First-principles data

At the r2SCAN level, the (101) face of NaNb3O8 in Ibam, #72 (terminated by half a layer of O, with O beneath) shows an occupied surface-state energy referenced to the valence band top of 0.24 eV and a directionally averaged tensile surface stress of 2.8 N/m.
According to r2SCAN, the (100) surface of BaZrSi2O7 in P21/c (ending in O over O and Si) has an occupied surface-state energy referenced to the valence band top of 0.83 eV and a directionally averaged tensile surface stress of 1.1 N/m.
At the r2SCAN level, the (100) surface of LaTaO4 in Cmc21 (ending in LaTaO4 over LaTaO4) shows an occupied surface-state energy referenced to the valence band top of 0.45 eV and a directionally averaged tensile surface stress of 0.5 N/m.
According to r2SCAN, the (210) face of CsBiNb2O7 in Pmc2_1, #26 (O-terminated, with O, O, Nb and CsBiO beneath) has an occupied surface-state energy referenced to the valence band top of 0.36 eV and a directionally averaged tensile surface stress of 0.0 N/m.
According to r2SCAN+rVV10, the (210) face of ordered Mg0.75Cd0.25Se in P-43m, #215 (terminated by half a layer of MgCd, with 2 Se beneath) has an occupied surface-state energy referenced to the valence band top of 0.35 eV and a directionally averaged tensile surface stress of 0.5 N/m.
At the r2SCAN level, the (001) face of Na2BeGeO4 in P2_1/c, #14 (O-terminated, with Be beneath) shows an occupied surface-state energy referenced to the valence band top of 0.19 eV and a directionally averaged tensile surface stress of 0.3 N/m.
At the r2SCAN+U level, the (0001) face of AlCrF6 in R-3, #148 (terminated by half a layer of Cr, with 3 F beneath) shows an occupied surface-state energy referenced to the valence band top of 0.99 eV, an empty surface state depth below E_C of 0.24 eV and a directionally averaged tensile surface stress of 1.0 N/m.
According to r2SCAN, the (001) face of K3La(AsO4)2 in P2_1, #4 (terminated by O (out of KAsO), with KAs (out of KAsO) and O beneath) has an occupied surface-state energy referenced to the valence band top of 0.87 eV, an empty surface state depth below E_C of 0.17 eV and a directionally averaged tensile surface stress of 0.6 N/m.
According to r2SCAN, the (11-20) face of SiO2 in P6_222, #180 (terminated by half a layer of Si, with 2 O beneath) has an occupied surface-state energy referenced to the valence band top of 0.11 eV, an empty surface state depth below E_C of 0.18 eV and a directionally averaged tensile surface stress of 2.8 N/m.
At the r2SCAN+U level, the (110) face of AlVSbO6 in P4_2nm, #102 (terminated by 3 O, with Al2V2Sb2O6 beneath) shows an occupied surface-state energy referenced to the valence band top of 0.88 eV, an empty surface state depth below E_C of 0.10 eV and a directionally averaged tensile surface stress of 1.4 N/m.
According to r2SCAN+U, the (110) face of ZnMnSi2O6 in C2/c, #15 (O-terminated, with Mn beneath) has an occupied surface-state energy referenced to the valence band top of 0.13 eV and a directionally averaged tensile surface stress of 2.1 N/m.
According to r2SCAN, the (01-12) face of α-AgGaO2 in R-3m, #166 (O-terminated, with AgGa beneath) has an occupied surface-state energy referenced to the valence band top of 0.25 eV and a directionally averaged tensile surface stress of 1.3 N/m.
At the r2SCAN level, the (10-1) face of CaCO3 in P-1, #2 (terminated by 2 O, with C beneath) shows an occupied surface-state energy referenced to the valence band top of 0.47 eV and a directionally averaged tensile surface stress of 0.5 N/m.
According to r2SCAN+U, the (211) face of LaCrO3 in Pm-3m, #221 (terminated by half a layer of O, with LaCrO beneath) has an occupied surface-state energy referenced to the valence band top of 0.33 eV, an empty surface state depth below E_C of 0.34 eV and a directionally averaged tensile surface stress of 0.0 N/m.
According to r2SCAN, the (110) face of CaTi5O11 in Pnma, #62 (O-terminated, with half a layer of Ti, 3 O, Ti, O, CaO2, Ti, half a layer of Ti, O, 2 O, Ti and O beneath) has an occupied surface-state energy referenced to the valence band top of 0.74 eV and a directionally averaged tensile surface stress of 3.9 N/m.
According to r2SCAN+rVV10, the (10-2) face of Bi3SbS6 in P2_1/m, #11 (S-terminated, with SbS beneath) has an occupied surface-state energy referenced to the valence band top of 0.32 eV and a directionally averaged tensile surface stress of -0.2 N/m.
At the r2SCAN level, the (100) face of CaGa4O7 in C2/c, #15 (O-terminated, with Ga beneath) shows an occupied surface-state energy referenced to the valence band top of 0.54 eV, an empty surface state depth below E_C of 0.34 eV and a directionally averaged tensile surface stress of -0.1 N/m.
According to r2SCAN, the (100) surface of NaMg(SO4)F in C2/c (ending in O over O and NaMgSF) has an occupied surface-state energy referenced to the valence band top of 0.27 eV, an empty surface state depth below E_C of 0.23 eV and a directionally averaged tensile surface stress of 0.9 N/m.
According to r2SCAN, the (100) face of LaZr2F11 in Ibam, #72 (terminated by 2 F, with ZrF beneath) has an occupied surface-state energy referenced to the valence band top of 0.48 eV and a directionally averaged tensile surface stress of 0.1 N/m.
According to r2SCAN, the (11-20) face of wurtzite MnS (MnS-terminated, with MnS beneath) has an occupied surface-state energy referenced to the valence band top of 0.23 eV and a directionally averaged tensile surface stress of 0.2 N/m.
According to r2SCAN, the (10-14) surface of La2OSeF2 in R-3m (ending in F over La) has an occupied surface-state energy referenced to the valence band top of 0.14 eV and a directionally averaged tensile surface stress of 1.4 N/m.
At the r2SCAN+rVV10 level, the (10-11) surface of Ba3Al3P5 in R-3c (ending in Al over Al and P) shows an occupied surface-state energy referenced to the valence band top of 0.22 eV, an empty surface state depth below E_C of 0.23 eV and a directionally averaged tensile surface stress of 0.3 N/m.
At the r2SCAN+U level, the (101) face of Sr2FeO3F in P4/nmm, #129 (terminated by half a layer of Fe2O2, with OF beneath) shows an occupied surface-state energy referenced to the valence band top of 0.15 eV, an empty surface state depth below E_C of 0.38 eV and a directionally averaged tensile surface stress of 1.7 N/m.
According to r2SCAN, the (100) face of Y2(CN2)3 in C2/m, #12 (N-terminated, with C beneath) has an occupied surface-state energy referenced to the valence band top of 0.20 eV and a directionally averaged tensile surface stress of 1.8 N/m.
According to r2SCAN, the (100) face of yavapaiite-type BaGe(PO4)2 in C2/m, #12 (O-terminated, with O and P beneath) has an occupied surface-state energy referenced to the valence band top of 1.25 eV, an empty surface state depth below E_C of 0.75 eV and a directionally averaged tensile surface stress of 1.1 N/m.
According to r2SCAN, the (11-20) face of 8H-SiC (SiC-terminated, with SiC beneath) has an occupied surface-state energy referenced to the valence band top of 0.48 eV, an empty surface state depth below E_C of 0.72 eV and a directionally averaged tensile surface stress of -1.1 N/m.
According to r2SCAN, the (100) face of CaCrO4 in I4_1/amd, #141 (O-terminated, with CaCrO2 beneath) has an occupied surface-state energy referenced to the valence band top of 0.18 eV and a directionally averaged tensile surface stress of 0.7 N/m.
According to r2SCAN, the (211) face of cubic ZnIn2S4 in Fd-3m, #227 (terminated by half a layer of InS2, with ZnInS2 beneath) has an occupied surface-state energy referenced to the valence band top of 1.58 eV and a directionally averaged tensile surface stress of -1.1 N/m.
At the r2SCAN level, the (100) face of Ba2HfO4 in I4/mmm, #139 (Ba2HfO4-terminated, with Ba2HfO4 beneath) shows an occupied surface-state energy referenced to the valence band top of 0.35 eV, an empty surface state depth below E_C of 0.35 eV and a directionally averaged tensile surface stress of 1.5 N/m.
According to r2SCAN+rVV10, the (010) face of C12H8Ca2O6 in P2_1/c, #14 (H-terminated, with HO2 beneath) has an occupied surface-state energy referenced to the valence band top of 0.14 eV and a directionally averaged tensile surface stress of 0.3 N/m.
At the r2SCAN+U level, the (10-10) face of YCrTeO6 in P-31c, #163 (terminated by Cr (out of CrTe), with half a layer of O, half a layer of O, Te (out of CrTe) and Y2O4 beneath) shows an occupied surface-state energy referenced to the valence band top of 0.13 eV, an empty surface state depth below E_C of 1.06 eV and a directionally averaged tensile surface stress of -0.3 N/m.
At the r2SCAN+U level, the (100) face of K4Fe2O5 in P2_1/c, #14 (K-terminated, with O beneath) shows an occupied surface-state energy referenced to the valence band top of 0.12 eV, an empty surface state depth below E_C of 0.47 eV and a directionally averaged tensile surface stress of 0.6 N/m.